| crystal | space group | case | method | remark | result | experiment |
|---|---|---|---|---|---|---|
| rock-salt cadmium oxide | - | - | r2SCAN | - | lattice parameter a 4.724 Å; crystallographic density Dx 8.088 g/cc; average nearest-neighbour interatomic distance 2.362 Å; minimum distance between any two atoms 2.362 Å | a = 4.7 Å, density = 8150 kg/m³ (cubic, 298 K) |
| TiSSe | No. 156 | neutral titanium monovacancy (V_{Ti}), 27-atom cell, chemical potentials of the pure elements | LDA | doubtful: it includes the strain energy of another functional's geometry | ΔEf 6.06 eV | - |
| KMgBi | - | (100) surface slab, ≈7-Å-thick layer with the outermost K substituted by In, indices in the ordered crystal's lattice basis | HSE06 | - | theoretical energy gap 0.50 eV | - |
| Zn4SeS3 | No. 215 | - | PBEsol | - | ε(0) 9.3 | - |
| CuSn4 | No. 68 | (110) slab, 11.3 Å thick | r2SCAN | doubtful: it includes the strain energy of another functional's geometry | surface energy σ 0.43 J/m² | - |
| zinc iodide (ZnI2) | - | sulfur at the iodine position (S_{I}) in a sheet, substituted fraction x = 1/24 | PBEsol | - | substitution energy E_sub 1.49 eV | - |
| TaZrCu | No. 107 | (100) slab, 8.6 Å thick | PBEsol | - | density of states within about 0.2 eV of the Fermi energy 1.009 states/eV per atom | - |
| NiFe | C2/m | (100) surface, 16.5 Å film | revPBE | - | work function 4.66 eV | - |
| W3SeS5 | - | 2D form | optB88-vdW | doubtful | conduction band minimum below the vacuum level 3.98 eV | - |
| lead selenide (PbSe) | No. 63 | 2D form, 2 layers thick | rev-vdW-DF2 | - | conduction band minimum below the vacuum level 3.56 eV | PbSe (Fm-3m): electron affinity = 4.2 eV |
| nickel gallium sulfide (NiGa2S4) | No. 164 | - | rev-vdW-DF2 | doubtful: the smearing may have much effect on the result | density of states within about 0.2 eV of the Fermi energy 0.366 states/eV per atom; spin polarization near EF -19.92 %; maximum local spin moment 1.124 μB | - |
| Ni3Sn2Sb2 | C2/m | - | PET-OMat-S (machine-learned potential) | - | heat of formation -0.20 eV/atom | - |